Calculated properties

La2NiTi3O10 in I-4m2, No. 119, (110)-plane biaxial strain: -1.5% by DFT-PBEsol → average DOS within approximately ±0.4 eV of the Fermi level 0.165 states/eV per atom, elastic strain energy 4.970 meV per atom, average in-plane stress (tensile positive) -4.282 GPa
Sb2VFeO6 in R3, No. 146 by PET-OMat-S (machine-learned potential) (remark: not the ground state) → mean atomic volume 14 A^3/atom
Sn3Sb4 in P63/m by PET-MAD-S 1.6 (machine-learned potential) → Voigt–Reuss–Hill shear modulus 5.84 GPa, modulus of elasticity (Hill average) 15.31 GPa, elastic tensor component C11 17.66 GPa, elastic tensor component C12 10.45 GPa, elastic tensor component C13 9.27 GPa, elastic tensor component C33 31.49 GPa
TiWO5 in Pmn2_1, No. 31 by MACE-MPA-0 (machine-learned potential) → mean atomic volume 14 A^3/atom
AgCuGeS3 in Cm by DFT-PBE → mean atomic volume 21 A^3/atom
cesium tetrachloromercurate in P2_1, No. 4 by PBEsol+D3(BJ) (remark: doubtful: it relaxed to a cell whose proportions differ from the given one's by over 8%) → hole conductivity effective mass (directional harmonic mean) 0.940 m_e
YScGa4N6 in Cm, No. 8, (100)-plane biaxial strain: +0.8% by PET-OMAD-S (machine-learned potential) → mean atomic volume 13 A^3/atom
Ag6InPb in P4/mmm, No. 123 by DFT (LDA) → formation energy from the elements 0.0 eV atom⁻¹